Relaxed structures from a DFT study of these cases:
- bulk wurtzite Al0.67Sc0.33N; ordered alloy with zigzag chains of the rarer cation, stress-free
- bulk bcc W; stress-free
- a shorted capacitor of wurtzite Al0.67Sc0.33N (0001) between W(110) electrodes; 8 cation planes thick, ordered alloy with zigzag chains of the rarer cation, bcc W strained to fit the film, abrupt single-domain model

They can include metastable forms, forms that only their symmetry keeps from distorting, and reference structures, such as a clean host or a free molecule. Many lattices were held, and may come from another functional. Learned potentials proposed many of the starting structures, and made any amorphous part.

A periodic stack of film and electrode (48 Al, 72 N, 24 Sc and 60 W atoms), relaxed in r2SCAN+rVV10 with its third lattice vector free:
204
Lattice="5.6364 0 0 -2.8182 14.7152 0 -1.3234 -2.7424 31.6058" pbc="T T T"
Al 0.07 6.577 0.003
N 3.012 1.874 1.766
N 0.18 3.062 1.798
N 2.902 8.051 1.807
N 2.842 11.517 1.848
N 0.002 12.924 1.831
N 0.145 6.715 1.88
N 5.478 -0.036 2.006
N 2.694 4.936 2.098
N -0.147 9.838 2.065
Sc 1.945 0.053 2.255
Sc -0.826 4.899 2.28
Al 4.743 1.666 2.434
Al -0.943 8.143 2.427
Al 1.811 13.012 2.407
Al 1.927 3.241 2.452
Al 1.897 6.609 2.483
Sc 1.909 9.776 2.462
Al -1.006 11.49 2.471
N 4.632 1.775 4.306
N 1.816 3.11 4.316
N 1.807 6.709 4.346
N -1.038 8.032 4.312
N -1.063 11.602 4.341
N 1.763 12.92 4.294
N 2.032 0.012 4.45
N -0.76 4.901 4.485
N 2.006 9.806 4.583
Sc -0.051 -0.02 4.795
Sc 2.785 4.91 4.79
Al 2.85 1.668 4.915
Al 0.034 3.223 4.913
Al 0.02 6.589 4.912
Sc -0.101 9.817 4.858
Al 2.804 11.506 4.945
Al -0.005 13.05 4.909
Al 2.841 8.127 4.964
N 2.915 1.772 6.793
N 0.097 3.121 6.791
N 0.091 6.696 6.797
N 2.915 8.029 6.826
N 2.896 11.61 6.816
N 0.082 12.95 6.799
N -0.136 -0.003 6.971
N 2.684 4.909 6.971
N -0.161 9.82 7
Sc 1.938 0.006 7.332
Sc -0.867 4.909 7.302
Sc 1.939 9.814 7.301
Al 4.696 1.675 7.386
Al 1.879 3.23 7.381
Al 1.869 6.585 7.402
Al -0.949 8.132 7.421
Al -0.96 11.504 7.409
Al 1.862 13.049 7.413
N 4.617 1.774 9.268
N 1.796 3.128 9.258
N 1.793 6.696 9.287
N -1.025 8.036 9.293
N -1.028 11.598 9.286
N 1.794 12.947 9.301
N 2.026 9.819 9.45
N 2.015 0.003 9.509
N -0.79 4.911 9.468
Sc -0.072 0.008 9.829
Sc 2.752 4.913 9.791
Sc -0.053 9.814 9.803
Al 2.836 1.698 9.867
Al 0.02 3.227 9.862
Al 0.014 6.597 9.892
Al 2.831 8.148 9.893
Al 2.833 11.482 9.892
Al 0.011 13.026 9.893
N 2.919 1.804 11.739
N 0.097 3.119 11.735
N 0.082 6.708 11.77
N 2.906 8.061 11.776
N -2.719 11.572 11.777
N 0.095 12.919 11.77
N 2.666 4.915 11.948
N -0.137 0.006 12.039
N -0.125 9.815 11.952
Sc 1.993 0.012 12.239
Sc -0.865 4.91 12.252
Al -0.962 1.723 12.366
Al 1.861 3.228 12.364
Al 1.865 6.606 12.364
Al -0.949 8.155 12.394
Sc 1.935 9.812 12.362
Al -0.939 11.472 12.396
Al 1.869 13.003 12.362
N -1.053 1.796 14.248
N 1.77 3.099 14.233
N 1.79 6.713 14.229
N 1.801 12.94 14.234
N -1.028 8.065 14.281
N -1.004 11.578 14.279
N 2.029 0.006 14.404
N -0.775 4.894 14.378
Sc -0.052 0.019 14.54
N 2.014 9.842 14.56
Sc 2.758 4.901 14.707
Al 0.012 6.573 14.83
Al 2.812 1.691 14.886
Al 0.007 3.225 14.868
Al 2.82 8.12 14.9
Sc -0.073 9.814 14.932
Al -2.784 11.54 14.901
Al 0.028 13.052 14.852
N 0.085 6.642 16.684
N 0.16 12.989 16.71
N 2.881 1.806 16.772
N 0.074 3.077 16.755
N 2.674 4.88 16.778
N 2.895 7.984 16.773
N -2.658 11.739 16.761
N -0.143 9.827 17.156
Sc -0.893 4.891 17.324
Sc 2.097 9.843 17.329
Sc 2.056 0.01 17.44
Al 1.846 3.301 17.428
Al 1.848 6.479 17.368
Al -0.964 8.008 17.395
Al -0.899 11.63 17.455
Al 1.865 13.05 17.544
Al -1.044 1.779 17.55
W -0.241 9.784 19.35
W -0.813 0.079 19.79
W 2.976 2.537 20.026
W 0.15 2.604 19.96
W 1.058 5.045 20.013
W 1.943 7.445 19.998
W -1.849 12.418 20.015
W 0.89 12.393 20.028
W -1.808 5.049 20.094
W -0.887 7.465 20.063
W -2.814 9.935 20.119
W 1.989 0.107 20.166
N 0.856 10.452 20.89
W 0.081 -1.071 22.238
W 2.946 -1.093 22.249
W 1.034 1.364 22.235
W 3.893 1.366 22.236
W -0.808 3.797 22.232
W 1.977 3.791 22.245
W -1.807 8.697 22.249
W 1.016 8.725 22.214
W -0.825 11.148 22.208
W 2.917 6.244 22.256
W 0.121 6.261 22.25
W 2.085 11.225 22.35
W -0.821 0.138 24.51
W 1.982 0.142 24.484
W 0.117 2.589 24.51
W 2.944 2.582 24.478
W -1.757 5.031 24.481
W 1.066 5.027 24.485
W -0.813 7.485 24.474
W 1.996 7.492 24.484
W -2.685 9.938 24.502
W 0.119 9.943 24.473
W -1.74 12.401 24.486
W 1.057 12.404 24.503
W 2.885 -1.077 26.713
W -0.825 3.801 26.741
W 2.021 3.813 26.745
W -2.676 6.268 26.739
W 0.132 6.26 26.707
W -1.722 8.722 26.717
W 1.107 8.716 26.725
W -3.648 11.166 26.708
W -0.836 11.171 26.705
W 0.098 -1.091 26.766
W -1.778 1.354 26.764
W 1.057 1.363 26.758
W 3.713 -2.194 28.821
W 1.043 5.006 28.838
W -0.615 7.448 28.84
W 0.101 2.654 28.925
W -2.635 9.85 28.9
W -0.802 0.112 28.96
W 3.026 2.516 28.991
W 2.038 7.492 29.007
W 0.164 10.042 29.021
W 0.902 -2.473 29.063
W 1.877 0.099 29.058
W -1.881 5.08 29.065
N 3.358 -0.836 30.626
N 0.49 0.401 30.811
N 0.493 3.952 30.819
N 0.685 7.044 30.911
N -2.563 8.916 30.869
N -2.266 5.29 31.11
N 0.331 10.102 31.073
N 0.745 -2.657 31.287
N -2.119 2.201 31.421
Sc 1.448 11.887 31.384
Al 1.559 -1.02 31.53
Sc 1.47 2.195 31.505
Al 1.538 5.397 31.54
Sc -1.431 7.141 31.477
Al -1.426 10.312 31.548
Al -1.275 0.547 31.561
Al 1.375 8.698 31.586
